Calculated properties

A nanosheet of beta-GaS [P6_3/mmc] (1-layer) was studied in HSE06@PBE, where its electron affinity equals 3.52 eV.
Within PBE+D4, the (001) surface of rock-salt CaO [Fm-3m] (14.2 Å film) is found to have an electron affinity of 1.08 eV. Experiment gives CaO (Fm-3m) an electron affinity of 1 eV.
The (010) face of Sc2GeHfO7 [Cm] (thickness t = 4.4 Å) was studied in PBEsol, where its electron affinity equals 2.43 eV.
The (010) face of In2Al2PAs3 [Cm] (thickness t = 8.2 Å) was studied in PBEsol, where its electron affinity equals 4.11 eV.
Within PBEsol, the (100) face of ZrO2 [Pca2_1] (thickness t = 5.3 Å) is found to have an electron affinity of 3.63 eV. Measurements on ZrO2 (phase not stated) find an electron affinity of 2.07 eV.
The (11-20) face of InVC2 [R3m] (thickness t = 8.5 Å) was studied in PBEsol, where its electron affinity equals 3.99 eV.
The (100) face of YAlO3 [Pnma] (thickness t = 8.0 Å) was studied in revPBE, where its electron affinity equals 2.55 eV.
The (010) face of In3P2Sb [Imm2] (thickness t = 13.1 Å) was studied in r2SCAN+rVV10, where its electron affinity equals 4.17 eV.
The (100) face of LaLuO3 [Pnma] (thickness t = 5.9 Å) was studied in PBE, where its electron affinity equals 2.14 eV.
A sheet of Sc2Ge2S5 [P-3m1] (2 layers) was studied in PBE, where its electron affinity equals 4.97 eV.
Within r2SCAN+D3(BJ)-ATM, the (10-11) face of C [R-3] (H-capped slab of thickness 13.4 Å) is found to have an electron affinity of 0.66 eV.
Within PBEsol, the (11-20) face of MgZnO2 [P3m1] (thickness t = 4.9 Å) is found to have an electron affinity of 3.53 eV.
Within HSE06, the (10-10) surface of 2H-SiC [P63mc] (13.3 Å film, hydrogen-capped) is found to have an electron affinity of 1.99 eV.
A nanosheet of Hg2GeO4 [Fddd] (1-layer) was studied in HSE06@PBE, where its electron affinity equals 4.07 eV.
The (10-10) face of wurtzite CdS (thickness t = 14.3 Å) was studied in SCAN, where its electron affinity equals 4.50 eV. Measurements on CdS (P63mc) find an electron affinity of 4.5 eV (approximate value).
The (11-20) face of InGaAlAs3 [P3m1] (thickness t = 4.1 Å) was studied in PBEsol, where its electron affinity equals 3.71 eV.
The (110) face of rutile TiO2 (thickness t = 9.7 Å) was studied in PBE+U, where its electron affinity equals 5.47 eV. Experiment gives TiO2 (rutile, P42/mnm) an electron affinity of 3.9 eV (approximate).
Within LDA, a nanosheet of beta-MgCl2 [P-3m1] (2-layer) is found to have an electron affinity of 2.91 eV.
A nanosheet of FeOCl [Pmmn] (1-layer) was studied in r2SCAN (remark: not the ground state), where its electron affinity equals 6.43 eV.
Within PBE+D3(BJ), a nanosheet of WMo2Re2S10 [Cm] (2-layer) (remark: doubtful) is found to have an electron affinity of 4.51 eV.
The (110) face of chalcopyrite MgSnAs2 (thickness t = 8.7 Å) was studied in HSE06, where its electron affinity equals 4.11 eV.
A nanosheet of δ-GaSe [P6_3mc] (1-layer) was studied in LDA, where its electron affinity equals 3.78 eV. Measurements on GaSe (phase not stated) find an electron affinity of 3.35 eV.
A nanosheet of Ti2N2ClBr [R3m] (2-layer) was studied in LDA (remark: doubtful), where its electron affinity equals 5.16 eV.
Within r2SCAN+D3(BJ)-ATM, a nanosheet of Bi3Sb3Se4Te5 [Cm] (2-layer) (remark: doubtful) is found to have an electron affinity of 4.41 eV.
Within HSE06@PBE, the (110) face of niningerite (MgS) (thickness t = 7.3 Å) is found to have an electron affinity of 3.08 eV.
Within rev-vdW-DF2, a sheet of SnGeS2Se2 [C2/m] (2 layers) is found to have an electron affinity of 5.90 eV.
Within AM05, the (100) face of rutile-type SiO2 (thickness t = 10.5 Å) is found to have an electron affinity of 4.02 eV. Experimentally, SiO2 (amorphous) has an electron affinity of 0.9 eV (298 K).
Within PBE, the (110) face of diamond cubic Sn (H-capped slab of thickness 11.5 Å) is found to have an electron affinity of 4.07 eV.
A nanosheet of Sb2SeTe2 [R3m] (1-layer) was studied in PBE+D3(BJ)+SOC (remark: doubtful), where its electron affinity equals 4.80 eV.
The (100) face of MgHg4S5 [I-4m2] (thickness t = 6.2 Å) was studied in PBEsol, where its electron affinity equals 4.60 eV.
A nanosheet of CaCdBr4 [P2/m] (1-layer) was studied in HSE06@PBE, where its electron affinity equals 3.65 eV.
A sheet of Mo2S3Se was studied in r2SCAN+SOC, where its electron affinity equals 4.28 eV.